We ran rev-vdW-DF2 on GeSe$_{3}$ [P2$_{1}$/m, #11] and found that its density of states within about 0.2 eV of the Fermi energy is 0.087 states/eV per atom.
We ran r2SCAN+rVV10 on CrP$_{2}$Se$_{6}$ [R3, #146] and found that its density of states within about 0.2 eV of the Fermi energy is 0.476 states/eV per atom and its maximum local spin moment is 2.942 μ_B.